Computed values

## Al7P2As3Sb2 (space group R3m), +3% (10-10) biaxial strain
PET-MAD-S 1.6 (machine-learned potential) results
strain energy per atom: 17.04 meV atom⁻¹
mean in-plane stress (negative in compression): 3.717 GPa

## In4NSbPAs (space group Cm), +1.5% [010] uniaxial strain, lateral dimensions fixed
r²SCAN results
strain energy per atom: 1.961 meV atom⁻¹
uniaxial stress (+ tensile, − compressive): 1.630 GPa

## HfSnO4 (space group Cmmm), -1.5% (001) biaxial strain
PET-OMAD-S (machine-learned potential) results
strain energy per atom: 5.849 meV atom⁻¹
mean in-plane stress (negative in compression): -5.119 GPa

## YScAl2N4 (space group P2/m), +3.6% biaxial strain in the (001) plane
r²SCAN results
strain energy per atom: 41.51 meV atom⁻¹
mean in-plane stress (negative in compression): 16.57 GPa